Calculated properties

MgZnO2 [Pmc21], N on O's site, an ordered alloy, on the 2a site with 2 Mg + 2 Zn neighbours at a mean 1.98 Å by DD-RSH-CAM (remark: a further charge may be stable; this method missed its lab check) → most positive stable charge state 5 e, lowest stable charge state -1 e
cubic CdTe, substitutional scandium impurity at the cadmium site by HSE06 hybrid DFT (remark: a further charge may be stable; this method missed its lab check) → most positive stable charge state 1 e, lowest stable charge state 0.00 e
GaAlSb2 [P-4m2, #115], substitutional zinc impurity at the gallium site, chemically ordered alloy by DD-RSH-CAM (remark: this method missed its lab check) → most positive stable charge state 0.00 e, lowest stable charge state -1 e
α-BeO, substitutional scandium impurity at the beryllium site by r2SCAN with HSE06 band edges (remark: this method missed its lab check) → most positive stable charge state 1 e, lowest stable charge state -3 e
luzonite Ga3AlAs4, substitutional phosphorus impurity at the aluminum site, chemically ordered alloy by HSE06 hybrid DFT → most positive stable charge state 2 e, lowest stable charge state 0.00 e
InAl7N8 [Cm, #8], substitutional niobium impurity at the aluminum site, ordered compound, not a random alloy, Wyckoff site 4b, 4 × N at d_avg = 1.90 Å by HSE06 hybrid DFT → most positive stable charge state 2 e, lowest stable charge state 0.00 e
cubic Sc2O3 [Ia-3], interstitial K by DD-RSH-CAM (remark: the carriers may be the host's own; a lower state may be missing; a further charge may be stable; this method missed its lab check) → most positive stable charge state 1 e, lowest stable charge state 0.00 e
InAl3As4 [P-43m, #215], substitutional vanadium impurity at the aluminum site, chemically ordered alloy by HSE06 hybrid DFT (remark: this method missed its lab check) → most positive stable charge state 0.00 e, lowest stable charge state -1 e
Mg3CdTe4 [P-43m], Ti on Mg's site, an ordered alloy by r2SCAN+rVV10 with HSE06 band edges (remark: this method missed its lab check) → most positive stable charge state 2 e, lowest stable charge state 0.00 e
Al4Sb3As [P-43m, #215], substitutional fluorine impurity at the antimony site, chemically ordered alloy by DD-RSH-CAM → most positive stable charge state 2 e